DFT results

Within GGA-PBEsol, AlIn$_2$N$_3$ (space group P$\bar{3}$m1) (-2.4% uniaxial deformation along [0001]) is found to have a longitudinal sound speed in the polycrystalline material of 7.088 km/s, a transverse wave speed c$_T$ in a polycrystalline solid of 4.034 km/s and an elastic Debye temperature θ$_D$ of 600.3 K.